Computed values

Task: estimate the r2SCAN-L result for PtPdTeSe3 [Pc].
Answer: electronic DOS in a window of about ±0.4 eV centered on the Fermi energy 0.303 states/eV per atom

Q: What does DFT-HSE06 give for CdHg2SeTe2 [I-4m2]?
A: The calculated max. energy gap near E_F is 0.340 eV and the calculated energy gap between occupied and unoccupied states is 0.340 eV.

Task: estimate the SG4 result for MgY3Ir3Zn2 [Amm2].
Answer: electronic DOS in a window of about ±0.2 eV centered on the Fermi energy 0.506 states/eV per atom

Q: What does SevenNet-0 (machine-learned potential) give for Cl_N in Y9In3N2 [P-3m1] (1 of 4 replaced)?
A: The ΔE_sub is 1.61 eV.

Q: What does TASK give for FePbO3 [R-3]?
A: The net magnetization is 0.80 Bohr magnetons per atom.

Q: What does DFT-r2SCAN give for Br substituting for Se (site 2 of 3) in BaSe3 [P21212] (1 in 24) (remark: doubtful)?
A: The ΔE_sub is -0.66 eV.

Task: estimate the r2SCAN+D3(BJ)+SOC result for AgAuPdSn(11-20) [P3m1] (film thickness 9.2 Å).
Answer: electronic DOS in a window of about ±0.2 eV centered on the Fermi energy 0.348 states/eV per atom

Task: estimate the v2-sregTM result for As_C (next to 6 Sc) in YScCSe [P-3m1] (1 of 8 replaced).
Answer: electronic DOS in a window of about ±0.4 eV centered on the Fermi energy 0.170 states/eV per atom

Task: estimate the DFT-HSE06 result for Cr substituting for V in Sr3HfV2O9 [P-3m1] (1 in 4).
Answer: ΔE_sub 1.56 eV

Task: estimate the rev-vdW-DF2 result for a freestanding sheet of MoSTe [Pmmn] (2L).
Answer: VBM depth below vacuum 5.22 eV

Q: What does MEAM (force field) give for Pt2Cu(1 0 0) [Cmcm] (film thickness 5.6 Å)?
A: The surface energy is 1.99 J/m^2.

Q: What does sX-LDA give for SrAl2Ge2O8 [P-3]?
A: The calculated E_gap is 5.45 eV.

Task: estimate the PBEsol+DMFT result for Nb2MoAl9 [C2/m].
Answer: maximum PM-phase persistent d-shell moment 0.390 μ_B and max. d-shell μ_inst 1.745 μ_B

Q: What does DFT-r2SCAN give for La2AgZn4Ge3 [C222]?
A: The length of lattice vector a is 6.111 angstrom, the unit-cell parameter b is 6.119 angstrom and the length of lattice vector c is 10.56 angstrom.

Task: estimate the r2SCAN+D3(BJ) result for ReSeTe [P-1].
Answer: CBM effective mass 1.88 m₀

Task: estimate the DFT-HSE06 result for Ni_Pt (site 2 of 2) in FePt3 [P4/mmm] (1 of 24 replaced) (remark: doubtful).
Answer: total magnetization of the cell 3.723 μ_B

Task: estimate the r2SCAN+D3(BJ)-ATM result for Cd2SnSiAs4 [I-42m].
Answer: electronic DOS in a window of about ±0.4 eV centered on the Fermi energy 0.114 states/eV per atom

Task: estimate the r2SCAN-L result for Mg7Zn2Al2(1 0 0) [C2/m] (film thickness 10.6 Å).
Answer: calculated E_gap 0.00 eV

Q: What does PBEsol+U give for Fe_Ta (site 2 of 2) in SrTa4O11 [P6_322] (1 of 8 replaced)?
A: The total magnetization of the cell is 3.001 μ_B and the max. atomic spin moment m_s is 3.503 μ_B.

Task: estimate the DFT-r2SCAN result for the (100) surface of NbW8 [I4/mmm] (9.5 Å film).
Answer: vacuum work function 4.35 eV

Q: What does DFT-HSE06 give for F_C (2-fold site) in Mg2C3 [P2_1/c] (1 of 18 replaced)?
A: The calculated max. energy gap near E_F is 1.105 eV, the calculated energy gap between occupied and unoccupied states is 1.105 eV, the total magnetization of the cell is 1 μ_B and the max. atomic spin moment m_s is 0.259 μ_B.

Task: estimate the DFT-r2SCAN result for Nb4ZnSi(1 0 1) [P4/mcc] (film thickness 7.8 Å).
Answer: average nearest-neighbor distance 2.598 angstrom, film thickness t from the outermost nuclear positions 6.310 angstrom and minimum interatomic distance 2.551 angstrom

Q: What does DFT-r2SCAN give for Hf_Zr in ZrIr5P [P4/mmm] (1 of 4 replaced)?
A: The length of lattice vector a is 3.954 angstrom, the length of lattice vector c is 6.716 angstrom, the average nearest-neighbor distance at the 12-coordinate dopant site is 2.791 angstrom and the relative variation of the volume per atom is -0.148 %.

Q: What does PET-OMat-S (machine-learned potential) give for Nb2WCrC2 [P4mm]?
A: The lowest optical phonon frequency at Γ (imaginary shown as negative) is 121.6 cm^-1.